First-principles data

DFT (r2SCAN) gives hexagonal Cu2Rh3Y (space group P6/mmm) an average DOS within approximately ±0.4 eV of the Fermi level of 0.866 states/eV per atom.
r2SCAN+SOC predicts that trigonal Al3Ta5C (space group P-31m) has an average DOS within approximately ±0.4 eV of the Fermi level of 0.365 states/eV per atom.
MS-B86bl gives orthorhombic FeRuP2 (space group Pmc2_1) an average DOS within approximately ±0.4 eV of the Fermi level of 0.337 states/eV per atom, a spin polarisation of the electronic states near the Fermi level of -22.63 % and a largest local magnetic moment (spin contribution) of 0.363 μ_B.
hybrid DFT (HSE06) predicts that Zr6MnIn2 (space group P-62m) has an average DOS within approximately ±0.4 eV of the Fermi level of 0.752 states/eV per atom.
AM05 predicts that SrZnSi (space group P63/mmc) (remark: doubtful: the average over energy may be far from the value at the Fermi level itself, and can even change the other way) has an average DOS within approximately ±0.4 eV of the Fermi level of 0.296 states/eV per atom.
r2SCAN+rVV10 predicts that neutral S on the Rh site in tetragonal Rh2PdS4 (space group I4_1/amd) (28-atom supercell) has an average DOS within approximately ±0.4 eV of the Fermi level of 0.475 states/eV per atom.
DFT (r2SCAN) gives a neutral Ag vacancy (next to 12 Ag) in RhAg7 (space group Fm-3m) (32-atom cell) an average DOS within approximately ±0.4 eV of the Fermi level of 0.427 states/eV per atom.
TM gives a neutral Cr vacancy in MgFeCr3AlO8 (space group R3m) (28-atom cell) (remark: not the ground state) an average DOS within approximately ±0.4 eV of the Fermi level of 0.302 states/eV per atom, a spin polarisation of the electronic states near the Fermi level of 2.91 %, a cell spin magnetic moment of 23.7 μ_B and a largest local magnetic moment (spin contribution) of 3.929 μ_B.
optPBE-vdW predicts that substitutional Gd on the Nb site in trigonal NbS (niobium monosulfide) (space group P3m1) (1 in every 18 substituted) has an average DOS within approximately ±0.4 eV of the Fermi level of 0.603 states/eV per atom, a spin polarisation of the electronic states near the Fermi level of -4.47 %, a cell spin magnetic moment of 6.673 μ_B and a largest local magnetic moment (spin contribution) of 6.699 μ_B.
hybrid DFT (HSE06) predicts that rhombohedral GeSi8C (space group R3m) has an average DOS within approximately ±0.4 eV of the Fermi level of 0.029 states/eV per atom.
r2SCAN+SOC predicts that monoclinic Ru7Mo3Nb4 (space group P2/m) has an average DOS within approximately ±0.4 eV of the Fermi level of 0.634 states/eV per atom.
GAM predicts that orthorhombic CuPt2Fe (space group Pmmm) has an average DOS within approximately ±0.4 eV of the Fermi level of 0.750 states/eV per atom and a largest local magnetic moment (spin contribution) of 3.344 μ_B.